First-principles data

| Crystal | Symmetry | Case | Functional | Remark | Result | measured |
|---|---|---|---|---|---|---|
| Al2NP | No. 156 | (0001) biaxial strain, ε = -1.5% | GGA-PBE | - | lattice parameter along the a axis 3.435 Å; c lattice constant 5.844 Å; mass density 2.751 g/cm3; mean NN distance 2.028 Å; distance from aluminum to the closest atom in its first coordination shell 1.908 Å; first-shell Al bond distance (max.) 2.045 Å | - |
| TaWO4 | No. 187 | - | r2SCAN+SOC | - | DOS within ~0.2 eV of EF 0.474 states/eV per atom | - |
| BaCu2As2 | C2/m | - | GGA-PBE | - | DOS within ~0.2 eV of EF 0.450 states/eV per atom | - |
| Sc2GaN3 | No. 164 | - | WC | - | direction-averaged hole mass mh (harmonic mean) 0.676 m₀ | - |
| Al4PAs2Sb | No. 25 | (001) biaxial strain, ε = +1% | GGA-PBEsol | - | direction-averaged hole mass mh (harmonic mean) 0.362 m₀; total energy per atom referenced to zero strain 1.454 meV per atom; average in-plane stress (tensile positive) 0.997 GPa | - |
| SrSnO3 | No. 221 | cell parameters taken from SrRuO3 | GGA-PBE | - | mean NN distance 2.148 Å; ⟨dNN⟩ (Sn site, 6-fold coordination) 1.984 Å | - |
| KNaFeF4 | No. 107 | under 12 GPa | PET-OMat-S (machine-learned potential) | - | cell volume per atom 13 Å³/atom | - |
| PtSSe | - | sheet, on the lattice of SnSSe | GGA-PBEsol | doubtful | E_vac − E_CBM 5.0 eV | - |
| NdSe | No. 225 | cell parameters taken from NdTe | DFT-LDA | - | DOS within ~0.2 eV of EF 3.242 states/eV per atom; mean Fermi speed 0.572 10⁵ m/s; spin polarisation of the electronic states near the Fermi level 95.02 %; highest spin moment of any atom 3.964 μB | unstrained NdSe (cubic, Fm-3m): ordered moment 1.57 μB (for Nd, 4.2 K) |
| Cs2PbGeBr6 | No. 123 | - | GGA-PBE | - | E_form -1.4 eV/atom | - |
| MnFePtCo5 | No. 47 | -1% [010] uniaxial strain | SCAN | - | DOS within ~0.2 eV of EF 0.550 states/eV per atom; spin polarisation of the electronic states near the Fermi level -43.99 %; highest spin moment of any atom 3.610 μB | - |
| Na2PbSn | No. 194 | - | PET-OMat-S (machine-learned potential) | - | bulk elastic modulus 23 GPa | - |